Simulation summary

Task: estimate the scalar-relativistic MP2 result for an isolated pair of neutral Br and Ru atoms (lowest electronic state found, head-on collision, by centre-of-mass energy) (remark: not checked against measurements).
Answer: r_min at 1 eV 1.785 Å, r_min at 3 eV 1.716 Å, r_min at 10 eV 1.569 Å, r_min at 30 eV 1.368 Å, r_min at 100 eV 1.121 Å and r_min at 300 eV 0.889 Å